Simulation summary

Q: What does r2SCAN + a Boltzmann size-effect model give for LiIr3 (Imm2) ((011) top surface, current in that plane and perpendicular to [100], single crystal with fully diffuse surfaces) (remark: not checked against measurements; its bulk resistivity comes from a calculation that missed its lab check)?
A: The line resistivity at 295 K (5 nm CD, aspect ratio 1) is 43.7 μΩ cm, the line resistivity at 295 K (10 nm CD, aspect ratio 1) is 32.3 μΩ cm and the line resistivity at 295 K (20 nm CD, aspect ratio 1) is 26.7 μΩ cm.

Q: What does LC-ωPBE-D3(BJ)/SMD//B3LYP-D4 give for the formation of ZrF3(OH) and Zr(OH)4 from HF and Zr(OH)3(OZrF2(OH)) in an aqueous medium (1 M undissociated species in pure water, implicit solvent only) (remark: checked against only a few measurements; the continuum hydrates HF too weakly)?
A: The Gibbs free energy of reaction at 25 °C is -46.6 kJ/mol.

Q: What does DD-PBE0 on HSE06 geometries give for a N–Zn defect pair (N_O–Zn_Al) in α-aluminum oxide (charge 0, spin 1, about C1 symmetry, nucleus: Zn with 5 O at 1.91 to 2.22 Å and 1 N at 2.28 Å, part of the defect, 2.28 Å from the atom with the most spin) (remark: the isotropic part lacks core polarization)?
A: The ⁶⁷Zn Fermi contact parameter a is -11.2 MHz and the ⁶⁷Zn anisotropic hyperfine constant b (A∥ = a + 2b) is 2.66 MHz.

Task: estimate the r2SCAN meta-GGA result for a Zn atom (with a share of the trapped electrons; neighbours O at 1.89, 1.95 and 2.09 Å; nearest metal In at 2.61 Å; 3.49 Å from the defect) at interstitial H (charge -1; as a hydroxyl; nearest metals Ga at 2.3 Å, Ga at 2.5 Å, Ga at 2.5 Å, Ga at 2.9 Å and In at 3.3 Å) in a-In–Ga–Zn–O with cation ratio In:Ga:Zn = 1:4:1 (remark: such values missed their lab check; a learned potential made the glass; metals trap two of the electrons, and in HSE06 such forms are almost never as stable as charge +1; includes a lasting rearrangement of the glass).
Answer: ⁶⁷Zn quadrupolar coupling constant C_Q 23.7 MHz and EFG tensor asymmetry 0.44

Task: estimate the PBEsol on HSE06 geometries result for Mo replacing Si in 4H-silicon carbide (P63mc, no. 186) (4H polytype, charge +1, spin 1/2, on the quasi-cubic site of Si, about Cs symmetry, nucleus: C with 4 Si at 1.87 to 1.89 Å, 4.37 Å from the atom with the most spin, mean of 2 alike) (remark: a mean over unlike nuclei or directions).
Answer: isotropic HFCC for ¹³C 3.28 MHz, dipolar part of the ¹³C hyperfine interaction, (A∥ − A_iso)/2 0.41 MHz and atomic spin population (Voronoi partitioning) 0.003 electrons

Q: What does r2SCAN ΔSCF on r2SCAN+rVV10 geometries give for an O atom (bonded to Mo; accepting an H bond from N; one of 2 alike) of intact adsorbed MoO2Cl2 on AlN(10-10), with one NH2 on each top Al and one H on each top N (coverage 1.08 per nm²) (remark: its lab check passed, but had no case like this; less sure, as electrons probably drifted into a level that the hole pulls down)?
A: The O 1s core-level binding energy (CLBE, from the surface's pre-adsorption vacuum level, aligned to one measured peak) is 534.73 eV.

Q: What does HSE06 hybrid DFT give for Pt on Ga's site in zinc-blende GaAs (F-43m) (charge -2, spin 1/2, about Cs symmetry, nucleus: As with 3 Ga at 2.40 to 2.43 Å and 1 Pt at 2.41 Å, 2.41 Å from the atom with the most spin, mean of 2 alike) (remark: the isotropic part lacks core polarization; in a test radical the isotropic part was over 25% off the all-electron value)?
A: The ⁷⁵As isotropic hyperfine coupling constant a_iso is 43.3 MHz and the ⁷⁵As anisotropic hyperfine constant b (A∥ = a + 2b) is 10.7 MHz.

Task: estimate the rev-vdW-DF2 result for the gas-to-solid reaction forming one HfSi(s) from HfBr4(g) and 3 SiH3N(CH3)2(g), with 3 HN(CH3)2(g), 2 SiBr2(g) and 3 H2(g) as by-products (remark: this method missed its lab check, putting depositions too far uphill).
Answer: reaction energy (electronic) 4.06 eV, free energy change of the reaction at 200 °C, 1 bar of each gas 1.67 eV, free energy change of the reaction at 300 °C, 1 bar of each gas 1.18 eV and free energy change of the reaction at 400 °C, 1 bar of each gas 0.69 eV

Q: What does r2SCAN+rVV10 give for polar o-Hf0.5Zr0.5O2 with 6.25% of the cations replaced by Er and 1.56% of the O sites left vacant as compensation ((111) film under -2% biaxial strain, one quasirandom Hf15Zr15Er2O63 supercell, lowest of the unconstrained polarization-reversal paths found, 32 f.u. reversed) (remark: 4f levels left out)?
A: The V/N_cation at the transition state is 33.33 Å^3 and the theoretical energy band gap (at the transition state) is 3.70 eV.

Task: estimate the rev-vdW-DF2 result for the transition state for diffusion of Cl into the Al-terminated γ-TiAl(110) surface (indices of the four-atom cell, 1.5 Cl atoms/nm², between its most stable site up to 2.15 Å deep and that 2.15 to 5 Å deep) (remark: the saddle leads to a state with a displaced host atom).
Answer: frozen-host vibration frequency of the chlorine atom for the softer of its two modes transverse to the path 170 cm-1 and higher of the two Cl vibrational frequencies perpendicular to the path (host atoms fixed) 390 cm-1

Q: What does HSE06 hybrid DFT give for an Al atom (bonded to 1 O at 1.81 Å and 3 N at 1.89 to 1.91 Å; bonded to the added O; 1.7 Å into the Al0.25Ga0.75N from the interface at the N face (000-1) of Al0.25Ga0.75N) at an N dangling bond (backed by two Ga and one Al) with O in place of the N (charge 0; 1.2 Å into the Al0.25Ga0.75N from the interface at the N face (000-1) of Al0.25Ga0.75N) in a stack of Al2O3/Al0.25Ga0.75N(0001) interface (remark: one small model of the interface; the glass has partly ordered)?
A: The q_Al (IAO, ground state) is 1.15 e.

Task: estimate the r2SCAN-D4//ωB97X-D3(BJ) result for the gas-phase dissociative electron attachment e⁻ + Zr(OMe)4(NCMe) → Zr(OMe)3(NCMe)⁻ + OCH3 (NCMe: acetonitrile) (remark: not checked against measurements).
Answer: thermodynamic energy threshold E_thr at 0 K 2.41 eV

Task: estimate the RPBE//rev-vdW-DF2 result for the elementary step Ti(CH3C(CH3)O)* ⟶ Ti* + CH3C(CH3)O* on Si/Ti-terminated Ti5Si3(0001) (remark: this method puts whole depositions too far uphill; the program warned about an electronic state).
Answer: energy change of the surface reaction, each species adsorbed on its own -0.08 eV

Q: What does binary-encounter-Bethe (BEB) theory on G0W0 levels//ωB97X-D3(BJ) give for gaseous SiN (name: silicon mononitride) (remark: not checked against measurements)?
A: The electron collisional ionisation rate coefficient in a Maxwellian plasma with kT_e = 2 eV is 1.8e-16 m³/s, the electron collisional ionisation rate coefficient in a Maxwellian plasma with kT_e = 3 eV is 1.5e-15 m³/s, the electron collisional ionisation rate coefficient in a Maxwellian plasma with kT_e = 5 eV is 9.1e-15 m³/s and the electron collisional ionisation rate coefficient in a Maxwellian plasma with kT_e = 10 eV is 4.3e-14 m³/s.

Task: estimate the GGA-PBEsol result for the band of the symmetric C-H stretch of CH3 bonded to Si (3 modes per cell) at the reacting site after the step SiMe3(NMe2) → SiMe3* + NMe2* on pristine (010) face of beta-Ga2O3 (A_cell = 1.4 nm²) (remark: not checked against measurements; the product may have lower forms).
Answer: IR intensity per cell with the field normal to the surface 2.7 km/mol

Task: estimate the rev-vdW-DF2 result for the reaction Ni(CH2CHCH2)(Cp)* → Ni(cyclo[CCHCHCHCH])(CH2CHCH2)* + H* on Si-terminated NiSi2(111) precovered with 5.2 CH2CHCH2 per nm² (1.15 nm² cell) (remark: this method missed its lab check on clean surfaces' barriers; the surface itself rearranges; the layer rearranges into a lower form than its reference; the layer has a lower arrangement that the search missed; the saddle has no imaginary mode on a rigid slab; counts from the reactant's rearranged layer; the search may have missed a lower arrangement of the layer; a lower path may have been missed).
Answer: activation energy (E_a) relative to the adsorbed reactant state 2.65 eV

Q: What does HSE06 hybrid DFT give for interstitial Si near the interface of Si4O5N2 on Si(001) (1.6 Å into the Si from interface 1, bonded to 1 N + 1 O + 1 Si at charge +2, bonded to 2 Si at charge -1, Fermi level at the VBM of Si, against Si) (remark: one site in one model; the defect moves or rebonds away from this site; not checked against measurements)?
A: The formation energy (q = +1) is 2.87 eV and the formation energy (q = 0) is 2.01 eV.

Q: What does LAK on r2SCAN geometries give for an O atom (bonded to 2 Ga and 2 Zn at 1.85 to 2.11 Å) in amorphous ternary oxide containing gallium and zinc in a mole ratio of 2 to 1 (non-defective cell, melt-quench realization 7) (remark: such values missed their lab check; a learned potential made the glass)?
A: The ¹⁷O quadrupole coupling C_Q (eQV_zz/h) is 2.97 MHz.

Q: What does r2SCAN on r2SCAN+rVV10 geometries give for the reaction Ti-O + H2 → Ti-H + H-O of one molecule with one Ti-O bond in amorphous SrTiO3 network (one typical site, d(Ti–O) = 1.99 Å, ∠Ti–O–X = 86°, 97° and 101° to this bond, attacked Ti coordination 5 O, leaving O coordination 2 Ti + 2 Sr) (remark: the same calculation in r2SCAN+rVV10 missed its lab check on reaction energies; a learned potential made the glass; other bonds change too; the search is unsure in glasses with a metal; reducing the cations instead may be far more favourable)?
A: The energy of the product minus that of the free molecule plus the empty glass is 1.33 eV.

Task: estimate the harmonic transition-state theory on rev-vdW-DF2 result for the reaction Si2H6* → 2 SiH3* on Si-terminated PtSi(011) (axes b < a < c) precovered with 5.1 F per nm² (lateral cell area: 1.58 nm²) (remark: this method missed its lab check on clean surfaces' barriers; only an estimate, as no saddle converged).
Answer: log10 of the reverse reaction rate per site in s⁻¹ at unit coverages and 300 °C -6.8 and log10(reaction probability per collision from the gas) at 300 °C, site blocking by the layer ignored -17.0

Task: estimate the DD-r2SCAN result for Co replacing Zn in zincblende zinc telluride (total spin moment of 3 μB in the 0 charge state and 2 μB in the -1 charge state).
Answer: ΔQ (0/-1) 2.70 amu^½ Å and largest atom displacement on changing charge state, 0/-1 0.13 Å

Q: What does r2SCAN+rVV10 give for one Ta atom on free-standing intact monolayer h-BN under 4% biaxial tension (remark: not checked against measurements; assumes that the spin changes freely)?
A: The through-plane migration barrier across the sheet from the landing site is 2.94 eV.

Task: estimate the HISS result for the sulfur-vacancy–fluorine complex near the interface of amorphous-HfO2-capped monolayer WS2 (1L-WS2 side of interface 1, defect-interface separation 1.5 Å) (remark: one site in one model; a metastable level in HSE06; includes a wider rearrangement of the stack; its depth differs with its charge; the same calculation in HSE06 missed its lab check).
Answer: (-1/-2) charge transition level above the VBM of monolayer WS2 1.84 eV

Task: estimate the GGA-PBEsol result for cubic RuSi (ruthenium monosilicide) (Pm-3m, no. 221) (under (123)[11-1] shear, all other stress components relaxed) (remark: past the first instability in r2SCAN).
Answer: Cauchy shear stress at 14% shear strain 16.3 GPa, Cauchy shear stress at 17.5% shear strain 18.2 GPa, Cauchy shear stress at 21% shear strain 19.2 GPa, Cauchy shear stress at 24.5% shear strain 19.3 GPa and Cauchy shear stress at 28% shear strain 18.6 GPa